Computed values

MS-PBEl run on HfInPd2 (space group P4/mmm) finished: V/N = 18 Å^3/atom
PET-OMat-S (machine-learned potential) run on PrVOSe2 (space group C2/m), -1.5% biaxial strain in the (001) plane finished: energy relative to the unstrained structure = 4.730 meV per atom, ⟨σ_∥⟩ (tension positive) = -2.632 GPa